{"formula": "cubic Sr2UCdO6", "sg": "Fm-3m", "xc": "DFT (PBEsol)", "ΔH_f [eV per atom]": -2.6}
{"formula": "CSi4", "sg": "I41/amd", "xc": "HSE06 hybrid DFT", "ΔH_f [eV per atom]": 0.3}
{"formula": "hexagonal Na2O", "sg": "P6_3/mmc", "xc": "r2SCAN meta-GGA", "ΔH_f [eV per atom]": -1.2, "experiment": "Na2O (Fm-3m): formation enthalpy = -414.22 kJ/mol, or -1.431 eV/atom (298.15 K)"}
{"formula": "orthorhombic Ti2ZrTaW4Si4", "sg": "Amm2", "xc": "r2SCAN meta-GGA", "ΔH_f [eV per atom]": -0.5}
{"formula": "rock-salt HgS", "xc": "r2SCAN meta-GGA", "ΔH_f [eV per atom]": 0.0, "experiment": "HgS (α (cinnabar), P3121): formation enthalpy = -58.2 kJ/mol (298 K)"}
{"formula": "rhombohedral CaSbS3", "sg": "R-3", "xc": "DFT-LDA", "remark": "doubtful: it includes the strain energy of another functional's geometry", "ΔH_f [eV per atom]": -0.9}
{"formula": "monoclinic KAsH4", "sg": "C2", "xc": "HSE06 hybrid DFT", "remark": "doubtful: it includes the strain energy of another functional's geometry", "ΔH_f [eV per atom]": 0.0}
{"formula": "Ag6AlSn3", "sg": "Cm", "xc": "DFT (PBEsol)", "ΔH_f [eV per atom]": 0.0}
{"formula": "orthorhombic Ta5Ga6", "sg": "Cmmm", "xc": "r2SCAN meta-GGA", "ΔH_f [eV per atom]": -0.1}
{"formula": "cubic TiS2", "sg": "Pa-3", "xc": "HSE06+D3(BJ)", "remark": "doubtful: it includes the strain energy of another functional's geometry", "ΔH_f [eV per atom]": -1.2, "experiment": "TiS2 (α, P-3m1): formation enthalpy = -97.3 kcal/mol (298 K)"}
{"formula": "Ni3SbI3", "sg": "Pm", "xc": "LAK", "remark": "doubtful: it includes the strain energy of another functional's geometry", "ΔH_f [eV per atom]": -0.1}
{"formula": "hexagonal Ti5Ge3Se", "sg": "P6_3/mcm", "xc": "r2SCAN meta-GGA", "ΔH_f [eV per atom]": -0.8}
{"formula": "orthorhombic Pt3AlNi4", "sg": "Pmm2", "xc": "HSE06 hybrid DFT", "remark": "doubtful", "ΔH_f [eV per atom]": -0.5}
{"formula": "orthorhombic LiLa2O3H", "sg": "Immm", "xc": "WC", "ΔH_f [eV per atom]": -2.7}
{"formula": "MgPd4Zn3", "sg": "P4/mmm", "xc": "r2SCAN meta-GGA", "ΔH_f [eV per atom]": -0.6}
{"formula": "Mn2V2O7", "sg": "C2/c", "xc": "HSE06 hybrid DFT", "remark": "doubtful: it includes the strain energy of another functional's geometry", "ΔH_f [eV per atom]": -2.3}
{"formula": "In4SSeTe4", "sg": "Cm", "xc": "rVV10", "ΔH_f [eV per atom]": -0.3}
{"formula": "In2GaP2As", "sg": "Immm", "xc": "PET-OMat-S (machine-learned potential)", "ΔH_f [eV per atom]": 0.0}
{"formula": "orthorhombic Ca2CoCuO4", "sg": "Immm", "case": "Immm chemical order, 50% hetero-pairs", "xc": "BEEF-vdW", "remark": "doubtful: it includes the strain energy of another functional's geometry", "ΔH_f [eV per atom]": -1.8}
{"formula": "ZrNbSiGe", "sg": "Pmmm", "xc": "DFT (PBEsol)", "ΔH_f [eV per atom]": -0.5}
{"formula": "PtCo4Al5", "sg": "P4/m", "xc": "DFT (PBEsol)", "ΔH_f [eV per atom]": -0.6}
{"formula": "rhombohedral CsRuO3", "sg": "R-3m", "xc": "MACE-MPA-0 (machine-learned potential)", "ΔH_f [eV per atom]": -1.2}
{"formula": "Sr2MgAl3", "sg": "Cm", "xc": "optB88-vdW", "remark": "doubtful: it includes the strain energy of another functional's geometry", "ΔH_f [eV per atom]": -0.3}
{"formula": "MgPt4Ag", "sg": "F-43m", "xc": "HSE06 hybrid DFT", "ΔH_f [eV per atom]": -0.4}